{"compound": "reaction Al(acac)(CH3)* → Al(acac)* + CH3* on Al/Rh-terminated RhAl(110)", "system": "acac: acetylacetonate", "method": "rev-vdW-DF2", "length of the breaking Al-C bond in the transition state [Å]": 2.62, "ν_imag of the transition state (magnitude, slab frozen) [cm^-1]": 150, "net atomic Bader charges summed over the adsorbate in the transition state [e]": 0.39, "ZPE difference between transition state and initial state [eV]": 0.00}
{"compound": "gas-phase dissociative electron attachment e⁻ + InMe2(NHtBu) → InMe(NHtBu) + CH3⁻", "method": "B2GP-PLYP-D3(BJ)//ωB97X-D3(BJ)", "remark": "not checked against measurements", "thermochemical threshold at 0 K [eV]": 2.70}
{"compound": "gas-phase abstraction Ni(dmap)2 + OH → Ni(CH3N(CH3)CHCH(CH3)O)(dmap) + H2O", "system": "dmap: 1-dimethylamino-2-propoxide", "method": "PBE0-D3(BJ)//ωB97X-D3(BJ) (ωB97X-V for some structures)", "remark": "the same calculation in ωB97M-V missed its lab check on transition metals' reaction enthalpies; spin-contaminated", "reaction enthalpy ΔH_r (298 K) [kJ/mol]": -119.5}
{"compound": "fcc Cu(111) / 3 atomic planes of Ta-terminated WC-type TaN(0001) / fcc Cu(111) junction", "system": "bottom/middle/top, surface cell ratio 4:3:4, ε_max = 0.4%, in-plane rotation of close-packed rows between adjacent crystals 30° (lower interface), 30° (upper interface), twin-related leads", "method": "r2SCAN", "remark": "an idealized interface", "net Bader charge per unit area of the lower Cu [e/nm²]": -3.7, "Bader charge per area on the TaN (positive = electron deficit) [e/nm²]": 7.4, "net charge per unit area of the top Cu from Bader analysis [e/nm²]": -3.7}